DFT results

Mg-doped InAlP2 (P-4m2, 6.25% of Al sites substituted, 6.8×10²⁰ cm⁻³), ordered alloy supercell, periodic charge-neutral doping, pristine r2SCAN lattice constants, SOC not included / HSE06 on r2SCAN geometries (remark: not checked against measurements) / Fermi level depth below the valence band maximum (undoped host, rigid-band approximation, same hole concentration): 0.219 eV / g(E_F) of the undoped host in the rigid-band model at equal hole concentration: 6.5e+21 per eV per cm³
tetragonal MoSi2 (No. 139), P hopping between interstitial positions, via kick-out of Si by P, along the slowest diffusion direction, in the (001) plane / r2SCAN+rVV10 + harmonic transition-state theory on rescaled r2SCAN geometries and vibrations (remark: not checked against measurements; most of the impurity would be trapped at vacancies, so a measured diffusivity would be lower) / log₁₀ D (D in m²/s) at 100 °C: -26.3 / log₁₀ D (D in m²/s) at 400 °C: -17.6 / log₁₀ D (D in m²/s) at 800 °C: -13.5 / diffusion E_a (local Arrhenius slope, 400 °C): 1.46 eV / log₁₀[D₀/(m² s⁻¹)] at 400 °C: -6.7